DFT results

crystal & space group & case & functional & result \\
\hline
RbLiLu2O4 & R3m & - & DFT (r2SCAN) & crystallographic density Dx 7.32 g cm⁻³; E_compound − E_competing phases 42 meV per atom; crystal binding energy relative to isolated atoms 5.82 eV/atom \\
CsSnBr3 & R3c & - & hybrid DFT (HSE06) & theoretical VBM–CBM gap 1.96 eV \\
SrAgP & P6_3/mmc & element: Sr & r2SCAN, harmonic & lowest Γ-point optical phonon frequency (r2SCAN, negative if imaginary) 77 cm^-1; max. phonon frequency at q = 0 (r2SCAN, without NAC) 241 cm^-1; lowest wavenumber of the cell-doubling phonons calculated with r2SCAN (negative if imaginary) 47 cm^-1; r²SCAN minimum phonon frequency (negative if imaginary, otherwise set to 0) 0 cm^-1; maximum phonon energy ħω_max (r²SCAN) 294 cm^-1; r²SCAN mean phonon frequency 142 cm^-1 \\
TlRaCl3 & Pnma & - & DFT (r2SCAN) & crystallographic density Dx 5.20 g cm⁻³; E_compound − E_competing phases 49 meV per atom; crystal binding energy relative to isolated atoms 3.65 eV/atom \\